{"compound": "the gas-phase dissociative ionization e⁻ + InH2(NHtBu) → InH(NHtBu)⁺ + H + 2 e⁻", "method": "PBE0-D3(BJ)//ωB97X-D3(BJ)", "remark": "not checked against measurements", "thermodynamic threshold energy at 0 K [eV]": 9.10}
{"compound": "low-density amorphous InGaZnO4 (4.75 g/cm³)", "system": "O atom (bonded to 3 Ga; 3.65 Å from the defect) at interstitial H (charge +1; as a hydroxyl; nearest metals Zn at 2.6 Å, In at 2.6 Å, In at 2.7 Å, Ga at 3.3 Å and Ga at 3.6 Å)", "method": "LAK on r2SCAN geometries", "remark": "such values missed their lab check; a learned potential made the glass; includes a lasting rearrangement of the glass", "¹⁷O quadrupolar coupling constant C_Q [MHz]": 4.74}